Simulation summary

According to r2SCAN meta-GGA, an In atom (bonded to 6 O; 2.88 Å from the defect) at an O vacancy (charge +2; the missing O was bonded to 2 In and 2 Ga; nearest metals Ga at 1.7 Å, Ga at 2.2 Å, In at 2.5 Å, In at 2.9 Å and Ga at 3.1 Å) in a-InGaO (In:Ga = 1:5) (remark: not checked against measurements; a learned potential made the glass; includes a lasting rearrangement of the glass; without the cell's charged background, about 0.2 eV higher per unit of positive charge; with the core hole its sign may differ) has an In 1s binding energy shift in the initial-state approximation, relative to the In mean in the pristine film of -0.04 eV and an In 1s binding energy shift without final-state effects, relative to the same atom in the absence of the defect of -0.30 eV.

At the r2SCAN meta-GGA level, an In atom (bonded to 5 O; 3.42 Å from the defect) at interstitial H (charge -1; as a hydroxyl; nearest metals Ga at 2.6 Å, In at 2.7 Å, In at 2.8 Å, In at 3.0 Å and In at 3.4 Å) in amorphous indium gallium zinc oxide with an atomic ratio of In:Ga:Zn = 3:2:1 (remark: not checked against measurements; a learned potential made the glass; it may ionize in a larger cell; metals trap two of the electrons, and in HSE06 such forms are almost never as stable as charge +1; without the cell's charged background, about 0.2 eV higher per unit of positive charge; with the core hole its sign may differ) shows an In 1s binding energy shift in the initial-state approximation, relative to the In mean in the pristine film of 0.02 eV and an In 1s binding energy shift without final-state effects, relative to the same atom in the absence of the defect of 0.03 eV.

At the r2SCAN meta-GGA level, an In atom (neighbours O at 2.06, 2.10, 2.16 and 2.21 Å; H at 1.80 Å; nearest metal Ga at 3.14 Å; 1.8 Å from the defect) at an O vacancy holding two H (charge 0; as two H on metals; the missing O was bonded to 3 In and 1 Ga; nearest metals In at 1.9 Å, In at 2.1 Å, Ga at 2.4 Å, In at 2.5 Å and In at 3.9 Å) in a-InGaO (In:Ga = 1:1) (remark: not checked against measurements; a learned potential made the glass; with the core hole its sign may differ) shows an In 1s binding energy shift in the initial-state approximation, relative to the In mean in the pristine film of 0.01 eV and an In 1s binding energy shift without final-state effects, relative to the same atom in the absence of the defect of -0.17 eV.

According to r2SCAN meta-GGA, an In atom (bonded to 4 O and 1 H; to 4 O without the defect; 2.15 Å from the defect) at an O vacancy with one H 2.2 Å away (charge -1; as H on metal; the missing O was bonded to 2 Ga and 1 Zn; the metals nearest to the vacant site are Ga at 1.6 Å, Zn at 1.7 Å, Ga at 2.7 Å, Zn at 3.1 Å and Zn at 3.2 Å) in amorphous indium gallium zinc oxide with an atomic ratio of In:Ga:Zn = 1:1:2 (remark: not checked against measurements; a learned potential made the glass; metals trap two of the electrons, and in HSE06 such forms are almost never as stable as charge +1; includes a lasting rearrangement of the glass; without the cell's charged background, about 0.2 eV higher per unit of positive charge; with the core hole its sign may differ) has an In 1s binding energy shift in the initial-state approximation, relative to the In mean in the pristine film of 0.26 eV and an In 1s binding energy shift without final-state effects, relative to the same atom in the absence of the defect of -0.18 eV.

At the r2SCAN meta-GGA level, an In atom (with a share of the trapped electrons; neighbours O at 2.01, 2.16 and 2.19 Å; nearest metal In at 2.74 Å; 4.03 Å from the defect) at interstitial H (charge -1; as a hydroxyl; nearest metals In at 2.6 Å, In at 2.7 Å, In at 2.7 Å, In at 3.0 Å and In at 3.1 Å) in amorphous indium gallium zinc oxide with an atomic ratio of In:Ga:Zn = 4:1:1 (remark: not checked against measurements; a learned potential made the glass; it may ionize in a larger cell; metals trap two of the electrons, and in HSE06 such forms are almost never as stable as charge +1; without the cell's charged background, about 0.2 eV higher per unit of positive charge; with the core hole its sign may differ) shows an In 1s binding energy shift in the initial-state approximation, relative to the In mean in the pristine film of 0.01 eV and an In 1s binding energy shift without final-state effects, relative to the same atom in the absence of the defect of 0.14 eV.

At the r2SCAN meta-GGA level, an In atom (bonded to 5 O; 2.19 Å from the defect) at an O vacancy holding one H (charge -1; as H on metal; the missing O was bonded to 3 In and 1 Ga; nearest metals Ga at 1.8 Å, In at 2.2 Å, In at 2.4 Å, In at 2.7 Å and Ga at 2.8 Å) in a-InGaO (In:Ga = 1:2) (remark: not checked against measurements; a learned potential made the glass; metals trap two of the electrons, and in HSE06 such forms are almost never as stable as charge +1; includes a lasting rearrangement of the glass; without the cell's charged background, about 0.2 eV higher per unit of positive charge; with the core hole its sign may differ) shows an In 1s binding energy shift in the initial-state approximation, relative to the In mean in the pristine film of 0.35 eV and an In 1s binding energy shift without final-state effects, relative to the same atom in the absence of the defect of 0.29 eV.

According to r2SCAN meta-GGA, an In atom (bonded to 6 O; 2.54 Å from the defect) at interstitial H (charge -1; as a hydroxyl; nearest metals In at 2.5 Å, Ga at 2.7 Å, In at 2.8 Å, In at 2.8 Å and Ga at 2.9 Å) in a-InGaO (In:Ga = 2:1) (remark: not checked against measurements; a learned potential made the glass; it may ionize in a larger cell; metals trap two of the electrons, and in HSE06 such forms are almost never as stable as charge +1; includes a lasting rearrangement of the glass; without the cell's charged background, about 0.2 eV higher per unit of positive charge; with the core hole its sign may differ) has an In 1s binding energy shift in the initial-state approximation, relative to the In mean in the pristine film of -0.01 eV and an In 1s binding energy shift without final-state effects, relative to the same atom in the absence of the defect of 0.17 eV.

According to r2SCAN meta-GGA, an In atom (bonded to 6 O; 3.35 Å from the defect) at an O vacancy holding two H (charge 0; as two H on metals; the missing O was bonded to 3 In; nearest metals In at 2.2 Å, In at 2.3 Å, In at 2.4 Å, In at 3.2 Å and In at 3.2 Å) in amorphous In2O3 (remark: not checked against measurements; a learned potential made the glass; with the core hole its sign may differ) has an In 1s binding energy shift in the initial-state approximation, relative to the In mean in the pristine film of -0.15 eV and an In 1s binding energy shift without final-state effects, relative to the same atom in the absence of the defect of -0.26 eV.

According to r2SCAN meta-GGA, an In atom (bonded to 5 O; to 6 O without the defect; 2.15 Å from the defect) at an O vacancy (charge +2; the missing O was bonded to 2 In and 1 Zn; nearest metals Zn at 1.5 Å, In at 2.1 Å, Zn at 2.7 Å, In at 2.9 Å and Zn at 3.1 Å) in amorphous In-Zn oxide (In:Zn = 2:1) (remark: not checked against measurements; a learned potential made the glass; without the cell's charged background, about 0.2 eV higher per unit of positive charge; with the core hole its sign may differ) has an In 1s binding energy shift in the initial-state approximation, relative to the In mean in the pristine film of 0.14 eV and an In 1s binding energy shift without final-state effects, relative to the same atom in the absence of the defect of -0.10 eV.

According to r2SCAN meta-GGA, an In atom (bonded to 5 O; 3.64 Å from the defect) at interstitial H (charge -1; as H on metal; nearest metals Ga at 1.6 Å, Zn at 2.2 Å, Zn at 2.6 Å, Ga at 3.1 Å and Ga at 3.2 Å) in amorphous indium gallium zinc oxide with an atomic ratio of In:Ga:Zn = 1:2:1 (remark: not checked against measurements; a learned potential made the glass; usually not the lowest form at this charge; includes a lasting rearrangement of the glass; without the cell's charged background, about 0.2 eV higher per unit of positive charge; with the core hole its sign may differ) has an In 1s binding energy shift in the initial-state approximation, relative to the In mean in the pristine film of -0.35 eV and an In 1s binding energy shift without final-state effects, relative to the same atom in the absence of the defect of 0.07 eV.

At the r2SCAN meta-GGA level, an In atom (bonded to 5 O; 2.55 Å from the defect) at interstitial H (charge -1; as H on metal; nearest metals Zn at 1.6 Å, In at 2.3 Å, In at 2.6 Å, Zn at 3.7 Å and Ga at 3.7 Å) in amorphous indium gallium zinc oxide with an atomic ratio of In:Ga:Zn = 3:1:1 (remark: not checked against measurements; a learned potential made the glass; usually not the lowest form at this charge; includes a lasting rearrangement of the glass; without the cell's charged background, about 0.2 eV higher per unit of positive charge; with the core hole its sign may differ) shows an In 1s binding energy shift in the initial-state approximation, relative to the In mean in the pristine film of -0.13 eV and an In 1s binding energy shift without final-state effects, relative to the same atom in the absence of the defect of -0.27 eV.

According to r2SCAN meta-GGA, an In atom (bonded to 5 O and 1 H; to 5 O without the defect; 2.01 Å from the defect) at interstitial H (charge -1; as H on metal; nearest metals Zn at 1.6 Å, In at 2.0 Å, Zn at 2.7 Å, Zn at 2.8 Å and Zn at 3.1 Å) in amorphous indium gallium zinc oxide with an atomic ratio of In:Ga:Zn = 4:2:3 (remark: not checked against measurements; a learned potential made the glass; usually not the lowest form at this charge; includes a lasting rearrangement of the glass; without the cell's charged background, about 0.2 eV higher per unit of positive charge; with the core hole its sign may differ) has an In 1s binding energy shift in the initial-state approximation, relative to the In mean in the pristine film of -0.54 eV and an In 1s binding energy shift without final-state effects, relative to the same atom in the absence of the defect of -0.36 eV.

According to r2SCAN meta-GGA, an In atom (bonded to 5 O; to 6 O without the defect; 3.57 Å from the defect) at interstitial H (charge -1; as H on metal; nearest metals Zn at 1.6 Å, Zn at 1.7 Å, Zn at 3.2 Å, Zn at 3.2 Å and Zn at 3.2 Å) in amorphous In-Zn oxide (In:Zn = 1:2) (remark: not checked against measurements; a learned potential made the glass; usually not the lowest form at this charge; without the cell's charged background, about 0.2 eV higher per unit of positive charge; with the core hole its sign may differ) has an In 1s binding energy shift in the initial-state approximation, relative to the In mean in the pristine film of -0.17 eV and an In 1s binding energy shift without final-state effects, relative to the same atom in the absence of the defect of -0.17 eV.

At the r2SCAN meta-GGA level, an In atom (bonded to 4 O; 3.89 Å from the defect) at an O vacancy holding one H (charge -1; as H on metal; the missing O was bonded to 3 In and 1 Zn; nearest metals In at 1.7 Å, Zn at 1.7 Å, In at 2.1 Å, In at 2.5 Å and Ga at 3.6 Å) in InGaZnO4 in the amorphous phase (remark: not checked against measurements; a learned potential made the glass; it may ionize in a larger cell; metals trap two of the electrons, and in HSE06 such forms are almost never as stable as charge +1; without the cell's charged background, about 0.2 eV higher per unit of positive charge; with the core hole its sign may differ) shows an In 1s binding energy shift in the initial-state approximation, relative to the In mean in the pristine film of -0.08 eV and an In 1s binding energy shift without final-state effects, relative to the same atom in the absence of the defect of 0.04 eV.

According to r2SCAN meta-GGA, an In atom (bonded to 5 O; to 6 O without the defect; 2.55 Å from the defect) at an O vacancy holding two H (charge +2; as one H on metal and a hydroxyl; the missing O was bonded to 4 In; nearest metals In at 2.1 Å, In at 2.3 Å, In at 2.3 Å, In at 2.6 Å and Ga at 3.5 Å) in amorphous indium gallium zinc oxide with an atomic ratio of In:Ga:Zn = 3:1:2 (remark: not checked against measurements; a learned potential made the glass; without the cell's charged background, about 0.2 eV higher per unit of positive charge; with the core hole its sign may differ) has an In 1s binding energy shift in the initial-state approximation, relative to the In mean in the pristine film of 0.26 eV and an In 1s binding energy shift without final-state effects, relative to the same atom in the absence of the defect of 0.25 eV.

At the r2SCAN meta-GGA level, an In atom (bonded to 6 O; 3.32 Å from the defect) at an O vacancy holding one H (charge +1; as H on metal; the missing O was bonded to 2 In and 2 Zn; nearest metals Zn at 1.8 Å, In at 2.2 Å, In at 2.2 Å, Zn at 2.9 Å and Zn at 3.5 Å) in amorphous indium gallium zinc oxide with an atomic ratio of In:Ga:Zn = 5:1:3 (remark: not checked against measurements; a learned potential made the glass; without the cell's charged background, about 0.2 eV higher per unit of positive charge; with the core hole its sign may differ) shows an In 1s binding energy shift in the initial-state approximation, relative to the In mean in the pristine film of -0.04 eV and an In 1s binding energy shift without final-state effects, relative to the same atom in the absence of the defect of 0.00 eV.